First-principles data

orthorhombic MgHoDyS₄ (Imma) by r2SCAN meta-GGA -> E_f -2.19 eV atom⁻¹
La4NiPt2 (C2/m) by r2SCAN meta-GGA -> E_f -0.78 eV atom⁻¹